Formula & Space group & Method & Magnetic moment [μB per atom] \\
\hline
Mg$_{2}$V$_{2}$O$_{5}$ & C2/m & r2SCAN+rVV10 & 0.00 \\